## Y5Sb4S [Immm]
r2SCAN+rVV10 results
N(E_F): 0.23 per eV per atom

## V3AlC [Cmcm, no. 63]
r2SCAN results
N(E_F): 0.43 per eV per atom

## ZrCo4Si2 [P42/mnm]
r2SCAN results
N(E_F): 0.71 per eV per atom

## La8ZnAl2 [Immm, no. 71]
r2SCAN results
N(E_F): 1.08 per eV per atom

## Hf2VPd [P4/mmm, no. 123]
r2SCAN results
N(E_F): 0.83 per eV per atom

## CaMgAu2Ga [I-4m2, no. 119]
r2SCAN results
N(E_F): 0.47 per eV per atom

## PtAgAu4 [Cmc21, no. 36]
r2SCAN results
N(E_F): 0.33 per eV per atom

## Zr8RhPd3 [P4/mmm, no. 123]
r2SCAN results
N(E_F): 0.71 per eV per atom

## ScMnCoGe2 [I-4m2]
r2SCAN results
N(E_F): 0.57 per eV per atom

## Ti4Nb2Mn [C2/m, no. 12]
r2SCAN results
N(E_F): 1.11 per eV per atom

## Sc4PTe2Se [P2/m, no. 10]
r2SCAN results
N(E_F): 0.49 per eV per atom

## Y5Co2Ag [I4/mcm, no. 140]
r2SCAN results
N(E_F): 0.75 per eV per atom

## Rh6In2N [Fm-3m, no. 225]
r2SCAN results
N(E_F): 0.72 per eV per atom

## Fe2Pd9Te [P4/mmm]
r2SCAN results
N(E_F): 0.70 per eV per atom

## BaNi4Ga6 [P-6m2, no. 187]
r2SCAN results
N(E_F): 0.35 per eV per atom

## La6In5Sb [Immm, no. 71]
r2SCAN results
N(E_F): 0.71 per eV per atom

## Sr2In3Ga [Cm]
r2SCAN results
N(E_F): 0.26 per eV per atom

## Tl2MnU2Se6 [C2/m, no. 12]
r2SCAN+rVV10 results
N(E_F): 0.21 per eV per atom

## BaCoAs2 [Fmm2, no. 42]
r2SCAN results
N(E_F): 0.40 per eV per atom

## Mg8Pt2Sn [C2/m, no. 12]
r2SCAN results
N(E_F): 0.32 per eV per atom

## PdZnAl4 [I41/amd, no. 141]
r2SCAN results
N(E_F): 0.30 per eV per atom

## La3Ga3Si [Imm2, no. 44]
r2SCAN results
N(E_F): 0.63 per eV per atom

## CrRuIr2 [P4/mmm, no. 123]
r2SCAN results
N(E_F): 0.71 per eV per atom

## BaPt2In2 [I4/mmm, no. 139]
r2SCAN results
N(E_F): 0.56 per eV per atom

## Y7Co2Bi2 [Imm2]
r2SCAN results
N(E_F): 0.62 per eV per atom

## Y2ScMgN [P4/mmm, no. 123]
r2SCAN results
N(E_F): 0.58 per eV per atom

## BaYSe2 [R-3m, no. 166]
r2SCAN+rVV10 results
N(E_F): 0.39 per eV per atom

## Sc8Au2C3N3 [P-3m1]
r2SCAN results
N(E_F): 0.46 per eV per atom

## La3Au2As4 [C2/m]
r2SCAN+rVV10 results
N(E_F): 0.30 per eV per atom

## LaY3Al8 [P3m1, no. 156]
r2SCAN results
N(E_F): 0.54 per eV per atom

## Y2RhPtGa4 [Amm2, no. 38]
r2SCAN results
N(E_F): 0.49 per eV per atom

## SrAu5Si2 [Immm, no. 71]
r2SCAN results
N(E_F): 0.29 per eV per atom